Calculated properties

When the sublimation 1/3 Cu3(C5ClF6N2)3(s) → CuC5ClF6N2(g) (C5ClF6N2 has SMILES FC(F)(F)c1n[n-]c(C(F)(F)F)c1Cl) (ordered representation of a disordered molecular crystal, in space group P1̄, primitive cell containing 2 formula units) is calculated with r2SCAN+rVV10//rev-vdW-DF2 (remark: the same calculation in rev-vdW-DF2 missed its lab check on differences between like compounds), the static sublimation energy without vibrational contributions is 331.7 kJ/mol and the heat of sublimation at 298 K (approximated as static energy − 2RT) is 326.7 kJ/mol.

When solid Ce(C5HMe4)3 (C5HMe4 has SMILES Cc1c(C)c(C)[cH-]c1C) (molecular crystal, space group R3̄, Z = 2 in the primitive cell) is calculated with r2SCAN-D4//rev-vdW-DF2 (remark: the same calculation in rev-vdW-DF2 missed its lab check on differences between like compounds), the static sublimation energy without vibrational contributions is 135.7 kJ/mol, the enthalpy of sublimation at 298 K is 131.6 kJ/mol and the D4 dispersion contribution to the static sublimation energy is 91.7 kJ/mol.

When solid Hf(C13H14)(OMe)(Me) (C13H14 has SMILES CC(C)(c1ccc[cH-]1)c1ccc[cH-]1) (molecular crystal, space group P21/c, Z = 4 in the primitive cell, hypothetical structure based on the Zr analogue) is calculated with r2SCAN+rVV10//rev-vdW-DF2 (remark: the same calculation in rev-vdW-DF2 missed its lab check on differences between like compounds), the static sublimation energy without vibrational contributions is 117.3 kJ/mol and the enthalpy of sublimation at 298 K is 113.0 kJ/mol.

When the sublimation Zn4(dmae)4(Et)4(s) → Zn4(dmae)4(Et)4(g) (molecular crystal, space group P21/c, 4 formula units per primitive cell, an ordered model of a disordered crystal) is calculated with r2SCAN-D4//rev-vdW-DF2 (remark: the same calculation in rev-vdW-DF2 missed its lab check on differences between like compounds), the static sublimation energy without vibrational contributions is 146.6 kJ/mol, the heat of sublimation at 298 K (approximated as static energy − 2RT) is 141.6 kJ/mol and the D4 dispersion contribution to the static sublimation energy is 101.4 kJ/mol.

We ran rev-vdW-DF2 on solid In(iPr-guan)(NMe2)2 (molecular crystal, space group P21/c, Z = 4 in the primitive cell, hypothetical structure based on the Ga analogue) (remark: this method missed its lab check on differences between like compounds; the real compound may be bridged, and far less volatile; this functional's sublimation energies depend on the pseudopotentials) and found that its static sublimation energy without vibrational contributions is 116.9 kJ/mol, its heat of sublimation at 298 K (approximated as static energy − 2RT) is 111.9 kJ/mol, its ΔE (crystal → unrelaxed gas-phase molecules) is 125.9 kJ/mol and its negative of the intramolecular strain energy in the crystal is -9.0 kJ/mol.

When solid W(C2HF2N)(CO)5 (C2HF2N has SMILES [C-]#[N+]C(F)F) (molecular crystal, space group P1̄, Z = 2 in the primitive cell, hypothetical structure based on the Cr analogue) is calculated with r2SCAN+rVV10//rev-vdW-DF2 (remark: the same calculation in rev-vdW-DF2 missed its lab check on differences between like compounds), the static sublimation energy without vibrational contributions is 109.9 kJ/mol and the enthalpy of sublimation at 298 K is 104.2 kJ/mol.

When solid Hf(C5Me5)(C7H15N2)(Me)2 (C7H15N2 has SMILES CCN=C[N-]C(C)(C)C) (molecular crystal (hypothetical), prototype: Zr analogue, space group: P21/c, f.u. per primitive cell: 4, disorder: approximated by an ordered model) is calculated with rev-vdW-DF2 (remark: this method missed its lab check on differences between like compounds; this functional's sublimation energies depend on the pseudopotentials), the static sublimation energy without vibrational contributions is 132.1 kJ/mol, the heat of sublimation at 298 K (approximated as static energy − 2RT) is 127.2 kJ/mol, the ΔE (crystal → unrelaxed gas-phase molecules) is 138.2 kJ/mol and the negative of the intramolecular strain energy in the crystal is -6.1 kJ/mol.

When solid In(C5H7O3)3 (C5H7O3 has SMILES COC(=O)C=C(C)[O-]) (molecular crystal, space group P1̄, Z = 2 in the primitive cell, hypothetical structure based on the Al analogue) is calculated with r2SCAN+rVV10//rev-vdW-DF2 (remark: the same calculation in rev-vdW-DF2 missed its lab check on differences between like compounds), the static sublimation energy without vibrational contributions is 149.5 kJ/mol and the heat of sublimation at 298 K (approximated as static energy − 2RT) is 144.6 kJ/mol.

We ran PBE0-D4//rev-vdW-DF2 on the solid phase of Mn(CO)₅Br (molecular solid crystallizing in Pnma with 4 formula units in the primitive cell) (remark: the same calculation in rev-vdW-DF2 missed its lab check on differences between like compounds) and found that its static sublimation energy without vibrational contributions is 87.2 kJ/mol, its enthalpy of sublimation at 298 K is 82.4 kJ/mol and its D4 dispersion contribution to the static sublimation energy is 82.2 kJ/mol.

When the formation of WBr₄S(g) from 1/2 W₂Br₈S₂(s) (molecular crystal, space group P21/c, Z = 2 in the primitive cell) is calculated with r2SCAN+rVV10//rev-vdW-DF2 (remark: the same calculation in rev-vdW-DF2 missed its lab check on differences between like compounds), the static sublimation energy without vibrational contributions is 99.7 kJ/mol and the enthalpy of sublimation at 298 K is 94.7 kJ/mol.

We ran r2SCAN-D4//rev-vdW-DF2 on solid Zn(Et)2 (molecular crystal, space group I41md, Z = 2 in the primitive cell) (remark: the same calculation in rev-vdW-DF2 missed its lab check on differences between like compounds) and found that its static sublimation energy without vibrational contributions is 72.2 kJ/mol, its enthalpy of sublimation at 298 K is 67.8 kJ/mol and its D4 dispersion contribution to the static sublimation energy is 32.4 kJ/mol.

We ran rev-vdW-DF2 on solid Ga(hfac)3 (molecular crystal, space group P21/c, 4 formula units per primitive cell, hypothetical packing copied from the Cr analogue) (remark: this method missed its lab check on differences between like compounds; this functional's sublimation energies depend on the pseudopotentials) and found that its static sublimation energy without vibrational contributions is 123.7 kJ/mol, its enthalpy of sublimation at 298 K is 118.1 kJ/mol, its ΔE (crystal → unrelaxed gas-phase molecules) is 128.8 kJ/mol and its negative of the intramolecular strain energy in the crystal is -5.1 kJ/mol.